First-principles data

Q: What does r²SCAN with half a core hole give for an O atom (neighbours Ga at 1.86 Å (which has 3 O), Zn at 1.93 Å (4 O), In at 2.15 Å (5 O); 2.1 Å from the defect) at an O vacancy (charge 0; the missing O was bonded to 3 Ga; nearest metals Ga at 1.7 Å, Ga at 1.9 Å, Ga at 2.4 Å, Ga at 2.8 Å and Zn at 3.3 Å) in amorphous InGaZnO4 (cooled at 3 K/ps) (remark: such values missed their lab check; a learned potential made the glass)?
A: The O K-edge onset energy relative to that of the same atom in the defect-free cell is -0.57 eV and the shift of the intensity-weighted mean energy of the O K-edge absorption vs. the same atom with the defect absent is -0.21 eV.